compound	space group	theory	result
rubidium palladium hydride RbPdH2	Cmcm	r2SCAN	average atomic basin volume of rubidium from Bader analysis 32.3 Å³; average atomic basin volume of palladium from Bader analysis 29.0 Å³; average atomic basin volume of hydrogen from Bader analysis 9.3 Å³
ruthenium aluminum silicide Ru4AlSi3	I4/mmm	r2SCAN	average atomic basin volume of ruthenium from Bader analysis 16.5 Å³; average atomic basin volume of aluminum from Bader analysis 4.3 Å³; average atomic basin volume of silicon from Bader analysis 9.8 Å³
La2Ni4Al3 intermetallic	Cmce	r2SCAN	Re εr at 633 nm wavelength -0.71; imaginary part of the dielectric function at 633 nm 22
Ta2UOS6Cl6	P-1	r²SCAN+rVV10	ratio of bulk modulus to shear modulus 1.75; longitudinal sound velocity vL 2.47 km s⁻¹; transverse speed of sound 1.41 km s⁻¹; mean sound speed 1.56 km s⁻¹; θD 159 K; minimum phonon thermal conductivity 0.34 W/(m·K)